{"formula": "O at an interstitial site near the interface between (1-100)-oriented 4H-SiC and its SiO2 overlayer", "case": "0.1 Å into the amorphous SiO2 from interface 2, bonded to 3 Si at charge +2, bonded to 2 Si at charge -2, Fermi level at the VBM of 4H-SiC, against O2 molecules", "xc": "HISS", "remark": "one site in one model; its rebonding leaves an atom further out short of a bond; its depth differs with its charge; not checked against measurements", "formation energy (q = -2) [eV]": 5.45}